Crystal; Space group; Functional; Volume [Å³/atom]
orthorhombic Hf2ZrNi4Si4; No. 71; r2SCAN+rVV10; 13.8